Computed values

[PBEsol] CaMg₂Pt₂ [#139]: density of states within about 0.4 eV of the Fermi energy = 0.337 states/eV per atom